Simulation summary

## aqueous cleavage of the Si-C bond of Si(OH)2-CH2 in the ring Si(OH)2CH2(SiH2CH2)2 (a cluster model of SiC or SiCO) by F⁻, with 3 extra explicit water molecules and 1 M etchant, via an associative route
LC-ωPBE-D3(BJ)/SMD//B3LYP-D4 results
remark: this method missed its lab check
Gibbs free energy barrier at 25 °C (largest rise from the reactants or any preceding minimum): 166.9 kJ/mol
log10 of the Eyring rate constant per bond (s⁻¹) at 25 °C and 1 M etchant: -16.5